DFT results

According to r2SCAN+U, CaCrF₅ (P2₁/c, monoclinic) has an average atomic basin volume of calcium from Bader analysis of 11.7 Å³, an average atomic basin volume of chromium from Bader analysis of 7.5 Å³ and an average atomic basin volume of fluorine from Bader analysis of 15.5 Å³.

According to r²SCAN, V₄ZnC₂Sb (P6̄m2, hexagonal) has an average atomic basin volume of vanadium from Bader analysis of 9.7 Å³, an average atomic basin volume of zinc from Bader analysis of 18.6 Å³, an average atomic basin volume of carbon from Bader analysis of 11.4 Å³ and an average atomic basin volume of antimony from Bader analysis of 22.0 Å³.

At the r²SCAN level, V6Cr3Mn (P21/m) shows an average atomic basin volume of vanadium from Bader analysis of 11.7 Å³, an average atomic basin volume of chromium from Bader analysis of 13.9 Å³ and an average atomic basin volume of manganese from Bader analysis of 14.8 Å³.

According to r2SCAN+rVV10, C₂H₈NCl (P2₁/m, monoclinic) has an average atomic basin volume of carbon from Bader analysis of 8.8 Å³, an average atomic basin volume of hydrogen from Bader analysis of 4.9 Å³, an average atomic basin volume of nitrogen from Bader analysis of 12.6 Å³ and an average atomic basin volume of chlorine from Bader analysis of 33.5 Å³.

At the r²SCAN level, Ca₂Rh₄IrB₄ (Fmmm, orthorhombic) shows an average atomic basin volume of calcium from Bader analysis of 12.7 Å³, an average atomic basin volume of rhodium from Bader analysis of 17.0 Å³, an average atomic basin volume of iridium from Bader analysis of 20.9 Å³ and an average atomic basin volume of boron from Bader analysis of 8.8 Å³.

According to r²SCAN, LiCaLaS3 (Pnma) has an average atomic basin volume of lithium from Bader analysis of 3.2 Å³, an average atomic basin volume of calcium from Bader analysis of 14.2 Å³, an average atomic basin volume of lanthanum from Bader analysis of 20.9 Å³ and an average atomic basin volume of sulfur from Bader analysis of 31.0 Å³.

At the r²SCAN level, La3AlTiS7 (P63) shows an average atomic basin volume of lanthanum from Bader analysis of 21.0 Å³, an average atomic basin volume of aluminum from Bader analysis of 5.0 Å³, an average atomic basin volume of titanium from Bader analysis of 10.6 Å³ and an average atomic basin volume of sulfur from Bader analysis of 28.6 Å³.

According to r2SCAN+rVV10, Ca11ZnSb9 (Iba2) has an average atomic basin volume of calcium from Bader analysis of 15.3 Å³, an average atomic basin volume of zinc from Bader analysis of 19.3 Å³ and an average atomic basin volume of antimony from Bader analysis of 46.5 Å³.